formula, symmetry, system, theory, remark, A_iso(¹⁷⁷Hf) [MHz], ¹⁷⁷Hf dipolar HFC A_dip (A∥ = A_iso + 2A_dip) [MHz]
monoclinic hafnium oxide, P21/c, "S substitutional on O (S_O), charge -1, spin 1/2, on the O site with 3 Hf at a mean 2.08 Å, about C1 symmetry, nucleus: Hf with 7 O at 2.05 to 2.26 Å, 5.58 Å from the atom with the most spin", r2SCAN on HSE06 geometries, "hardly checked against measurements for such a metal; the orbital term is left out, and may be large; the isotropic part lacks core polarization", 11.9, -0.31